First-principles data

[PBEsol] interstitial N in a stack of monoclinic HfO2(001) sandwiched between TaN(001) electrodes, 2.2 Å from the electrode's outer plane at interface 1, 7.5×10¹³ per cm² (remark: one site in one model; includes another atom's leaving its site): number of electrons transferred from the defect to the electrode (Bader) = -0.14, net Bader charge of the N atom = -1.59 e
[LC-ωPBE-D3(BJ)/SMD//B3LYP-D4] HF-assisted B–F bond hydrolysis in aqueous [B(OH)3-F]⁻, 3 further explicit waters, etchant at 1 mol/L, an alternative to the lowest path found, dissociative path (remark: this method missed its lab check): effective activation Gibbs energy at 25 °C (maximum rise above the lowest preceding minimum, reactants included) = 41.4 kJ mol⁻¹
[rev-vdW-DF2] NH2/NH-terminated β-Si3N4(0001) (6.0 NH2 nm⁻², 6.0 NH nm⁻²), band of the bend of NH bonded to two Si (the lower in wavenumber of 2 such; one mode per cell) at the reacting site after the step N-H* + MoF6 → N-MoF5* + HF, 1.5 nm² cell (remark: such values missed their lab check in r2SCAN+rVV10; the product may have lower forms): harmonic vibrational wavenumber ν̃ = 719 cm-1
[ωB97M-V//r2SCAN+rVV10] fluorinated bixbyite In2O3(111), with 3.4 F per nm², reaction In* + 3 F* + 2 Hacac(g) → In vacancy + InF(acac)2(g) + 2 HF(g) at a top In atom (originally bonded to 3 O and 3 F), 1.78 nm² cell (remark: r2SCAN+rVV10 missed its lab check on which materials etch): ΔE_rxn per atom removed (overall reaction) = 5.26 eV
[RPBE] θ-CuAl2 [I4/mcm], Ag on Al's site (remark: not checked against measurements): Ω_rel = 2.4 Å³, biaxial strain coefficient of the formation energy, (001) plane, tensile strain positive = -52 meV/%, strain coefficient of the formation energy for uniaxial stress along [100], tension positive = -17 meV/%
[ωB97M-V/C-PCM//B3LYP-D4] the aqueous cleavage of the Ge-Si bond of Ge(SiH3)(OH)2-SiH3 (a cluster model of SiGe) by water (helped by HF), 3 further explicit waters, etchant at 1 mol/L, an alternative to the lowest path found, direct path with no adduct (remark: this method missed its lab check; ωB97M-V's barriers for Ge and SiGe are far above those from measured etch rates): effective activation Gibbs energy at 25 °C (maximum rise above the lowest preceding minimum, reactants included) = 176.4 kJ mol⁻¹
[optB88-vdW//rev-vdW-DF2] reaction Ni(Me-amd)* → Ni* + Me-amd* on Al/Ni-terminated NiAl(110) precovered with 5.3 Al(CH3) per nm², 0.94 nm² cell, Me-amd: N,N'-dimethylacetamidinate (remark: the same calculation in rev-vdW-DF2 missed its lab check on clean surfaces' barriers; an adsorbed state may be short-lived; the saddle has no imaginary mode on a rigid slab): activation energy from the adsorbed reactant = 0.43 eV, reverse reaction barrier with respect to separately adsorbed products = 1.02 eV
[LAK on r2SCAN geometries] amorphous In-Ga-Zn oxide (In:Ga:Zn = 1:1:2), In atom (bonded to 6 O; 3.77 Å from the defect) at interstitial H (charge -1; as a hydroxyl; nearest metals Zn at 2.4 Å, Zn at 2.5 Å, Zn at 2.6 Å, In at 2.8 Å and Zn at 3.1 Å) (remark: such values missed their lab check, which had only other elements; a learned potential made the glass; it may ionize in a larger cell; metals trap two of the electrons, and in HSE06 such forms are almost never as stable as charge +1): C_Q (e²qQ/h) of ¹¹⁵In = 173 MHz